Calculated properties

According to HSE06 hybrid DFT, Se substituting for Br (site 1 of 2) in Tl2ReBr6 (C2/m) (1 in 24) (remark: not the ground state) has a calculated E_LUMO − E_HOMO of 1.130 eV, a net spin magnetization integrated over the cell of 11 Bohr magnetons and a largest single-site spin moment (m_max) of 2.211 Bohr magnetons.